Computed values

| formula | symmetry | case | theory | remark | result |
|---|---|---|---|---|---|
| (001)-oriented HfGe surface | Fm$\bar{3}$m | film thickness 10.7 Å | GGA-PBEsol | - | work function 4.39 eV |
| In2Al2P3As | R3m | S substituting for As (next to 3 Al and 1 In), 1 in 6 | HSE | - | computed widest gap near the Fermi level 1.133 eV; computed gap between filled and empty levels 0.000 eV; largest spin moment on one atom 0.043 μB |
| ordered Hf$_{0.5}$Zr$_{0.5}$Al$_{2}$ | F$\bar{4}$3m | neutral Hf vacancy, 24 atoms per supercell | LDA (VWN) | - | density of states within about 0.4 eV of the Fermi level 0.431 states/eV per atom |
| Mg$_{2}$Pb$_{3}$S$_{3}$Se$_{2}$ | R3m | - | TASK | - | computed band gap 1.57 eV |
| K2CuNbS4 | Fddd | Pb substituting for Cu, 1 in 4 | HSE | - | computed widest gap near the Fermi level 1.466 eV; computed gap between filled and empty levels 0.971 eV; net spin moment of the cell 1 μB; largest spin moment on one atom 0.224 μB |
| (10$\bar{1}$0)-oriented Zr$_{3}$Ti$_{3}$Ge$_{2}$Si surface | P$\bar{6}$2m | film thickness 6.1 Å | HSE | - | density of states within about 0.2 eV of the Fermi level 0.848 states/eV per atom |
| (110)-oriented Y$_{2}$PtIn surface | P4/mmm | film thickness 12.5 Å | rMS-RPBEl | - | density of states within about 0.2 eV of the Fermi level 0.715 states/eV per atom |
| Fe2CoNi4 | I4/mmm | (110) surface, 7.0 Å film | MACE-MPA-0 (machine-learned potential) | - | surface energy 2.71 J/m² |
| Sr$_{4}$In$_{2}$N | I4$_{1}$/amd | substitutional Hf on the Sr site (13-fold site), 1 out of 16 | r2SCAN+SOC | - | density of states within about 0.4 eV of the Fermi level 0.323 states/eV per atom |
| (110)-oriented MoIr surface | P4/mmm | film thickness 5.8 Å | SCAN+rVV10 | - | density of states within about 0.2 eV of the Fermi level 0.968 states/eV per atom |
| (001)-oriented Ti$_{6}$Co$_{5}$Cu surface | Immm | film thickness 6.3 Å | GGA-PBEsol | - | work function 4.18 eV |
| MgHfPtPd | F$\bar{4}$3m | - | r²SCAN | - | volume 16.9 Å³ per atom |
| Pd$_{3}$CuO$_{6}$ | R3 | neutral Cu vacancy, 40-atom supercell, referenced to the pure elements | GGA-PBEsol | - | formation energy 1.18 eV |
| TiFe2Si | Fm-3m | (110) surface, 4.0 Å film | BEEF-vdW | doubtful | surface energy 2.54 J/m² |
| CrWMn$_{2}$Rh$_{12}$ | I4/mmm | - | r²SCAN | - | volume 13.8 Å³ per atom |
| V$_{6}$MoAl | Pm$\bar{3}$ | substitutional Ge on the Al site, 1 out of 4 | r²SCAN | - | lattice constant a 4.792 Å; mean distance from the doped site to its 12 nearest neighbours 2.669 Å; change in volume per atom -0.277 % |
| Rb$_{2}$O | R$\bar{3}$m | neutral interstitial H atom, supercell size: 24 atoms, chemical potential limit: Rb-rich | GGA-PBEsol | - | formation energy -1.16 eV |
| AgRa2ReS6 | Fm-3m | - | OFR2 | - | formation energy -0.91 eV per atom |
| (11$\bar{2}$0)-oriented MoRu$_{4}$Co surface | P$\bar{6}$m2 | film thickness 6.7 Å | HSE | - | net magnetic moment 0.89 μB per atom |
| Ti$_{2}$MoAl | P4/mmm | neutral Ti vacancy, 32 atoms per supercell | r²SCAN | - | density of states within about 0.4 eV of the Fermi level 0.759 states/eV per atom |
| (100)-oriented K$_{2}$MnI$_{5}$ surface | I4mm | film thickness 4.2 Å | HSE | - | largest spin moment on one atom 4.321 μB |
| Pd$_{2}$Te$_{3}$ | R$\bar{3}$m | neutral Pd vacancy, supercell size: 35 atoms, chemical potential limit: Te-rich | GGA-PBEsol | - | formation energy 0.04 eV |
| Ca$_{2}$Pt$_{7}$GaP$_{3}$ | F222 | substitutional Se on the P site (4-fold site), 1 out of 12 | GGA-PBEsol | doubtful: it relaxed to a cell whose proportions differ from the given one's by over 8% | substitution energy 0.79 eV |
| (100)-oriented beta-ZrSi surface | Cmcm | film thickness 11.2 Å | TM | - | work function 4.02 eV |